At the r2SCAN+rVV10 level, La2MnN3 (Immm) shows a formation energy of -1.3 eV per atom.
At the r2SCAN meta-GGA level, LiWSbO6 (P-42_1m) shows a volume of 11 Å³ per atom.
At the r2SCAN meta-GGA level, Al5GeP4 (R3m) shows a bulk modulus of 83 GPa.
According to HSE06 hybrid DFT, LiMgInF6 (P321) has a calculated least direct gap of 7.67 eV.
At the r2SCAN meta-GGA level, MoPt3 (C2/m) (elements: metals) shows an energy of the cheapest swap of two unlike atoms of 0.14 eV.
In experiments on GaP0.75As0.25 (alloy, F-43m), the band gap is 2.12 eV (300 K, indirect, single-crystal epitaxial film, optical measurement). At the r2SCANh level, Ga4AsP3 (P-43m) shows a calculated band gap of 2.0 eV.
At the r2SCAN meta-GGA level, RbBaTa2Nb3O9 (P4mm) shows a density of 7.91 g/cm³, an energy above competing phases of 1 meV/atom, a cohesive energy of 6.71 eV/atom and a states at Fermi level of 0.18 per eV per atom.
According to r2SCAN meta-GGA, Zr2Au3Al4 (Cmce) has a density of 9.25 g/cm³, an energy above competing phases of 5 meV/atom, a cohesive energy of 4.62 eV/atom and a states at Fermi level of 0.29 per eV per atom.
At the r2SCAN meta-GGA level, the (211) surface plane of cubic perovskite SrNbO3 (Pm-3m) shows a work function of 2.9 eV.
At the r2SCAN, against HSE06's band edges level, Be substituting for Al in Sr12Al14O32Te (I-4) shows a defect's acceptor level, above the valence-band top of 1.17 eV and a defect's deepest level, from the nearer band edge of 1.17 eV.
At the r2SCAN meta-GGA level, Fe3CuAl4 (P4/mmm) (remark: the magnetic order is undecided) shows a largest atomic moment of 2.48 μB, a magnetisation of 0.27 T, a size of the spin polarisation at Fermi level of 33 % and a lead of parallel spins over the best other order of -64 meV per magnetic atom.
According to r2SCAN meta-GGA, HfPt5Ga2 (I4/mmm) has a density of 17.48 g/cm³, an energy above competing phases of 66 meV/atom, a cohesive energy of 5.92 eV/atom and a states at Fermi level of 0.15 per eV per atom.
According to r2SCAN+rVV10, the (0001) surface plane of TaTe2 (R3m) has a surface energy of 0.2 J/m².
According to r2SCAN meta-GGA, MgCuGa2 (Cmcm) has a magnetic moment of 0.0 μB per atom.
According to derived from HSE06, and from the study of doping limits (r2SCAN, against HSE06's band edges), Li4MgGe2Se7 (Cc) has a span between the two doping limits of 0.93 eV.
According to HSE06 hybrid DFT, La6Sc4GaAl4BO24 (I-4c2) has a calculated band gap of 4.7 eV.
According to HSE06 hybrid DFT, double perovskite La2MgSnO6 has a calculated band gap of 5.8 eV.
At the DD-r2SCANH with spin-orbit coupling level, Li3La8CuNb4O24 (P-1) shows a calculated band gap of 2.7 eV.
At the r2SCAN meta-GGA level, Li16La7Co8InH64 (P-3m1) shows a density of 3.52 g/cm³, an energy above competing phases of 30 meV/atom and a cohesive energy of 2.95 eV/atom.
According to r2SCAN meta-GGA, KYMnO4 (Pbcm) has a formation energy of -2.7 eV per atom.
According to r2SCAN+rVV10, Zn2InSbTe2 (Imm2) has a magnetic moment of 0.0 μB per atom.
At the HSE06 hybrid DFT level, Be9Al22Si9As40 (P2) shows a magnetic moment of 0.0 μB per atom.
According to r2SCAN meta-GGA, the (001) surface plane of Rb2Ba2HfNb2O10 (Cmcm) has a surface energy of 0.2 J/m².
According to a learned potential, on slabs that it relaxed and DFT didn't, α-NaFeO2 (R-3m) has a mean surface energy of the equilibrium shape, from slabs that a learned potential relaxed and DFT didn't of 0.80 J/m², a share of the equilibrium shape on its main form of face, from slabs that a learned potential relaxed and DFT didn't of 98 %, a flatness of the equilibrium shape, from slabs that a learned potential relaxed and DFT didn't of 1, an elongation of the equilibrium shape, from slabs that a learned potential relaxed and DFT didn't of 1.07 and a sphericity of the equilibrium shape, from slabs that a learned potential relaxed and DFT didn't of 0.81.
Measurements on Fe2Ti3O9 (kalkowskite) find a density of 4.01 g/cm³ (specific gravity of mineral). At the r2SCAN meta-GGA level, Fe2Ti3O9 (C2/c) shows a density of 4.59 g/cm³, an energy above competing phases of 34 meV/atom and a cohesive energy of 6.20 eV/atom.
At the r2SCAN meta-GGA level, CdZnSn2O6 (P-1) shows a bulk modulus of 139 GPa.
According to r2SCAN meta-GGA, BiScO3 (Pnma) has a density of 7.28 g/cm³, an energy above competing phases of 83 meV/atom and a cohesive energy of 5.45 eV/atom.
At the r2SCAN meta-GGA level, Tm2SiO5 (P-1) (remark: 4f moments left out) shows a magnetic moment of 0.0 μB per atom.
According to r2SCAN+rVV10, the (201) surface of Co3Ta2Te10 (C2/m) (no spin) has a work function of 4.7 eV.
According to r2SCAN meta-GGA, the (0001) surface of hexagonal Co2Ge (P63/mmc) (remark: perhaps lowered by a distortion) has a surface energy of 1.2 J/m².
At the r2SCAN meta-GGA level, the (221) surface plane of Os2SnSi3 (C222_1) (remark: may be polar) shows a surface energy of 1.4 J/m².
At the r2SCAN meta-GGA level, Hf2TaSi2 (P4/mbm) shows a density of 11.54 g/cm³, an energy above competing phases of -27 meV/atom, a cohesive energy of 6.84 eV/atom and a states at Fermi level of 0.31 per eV per atom.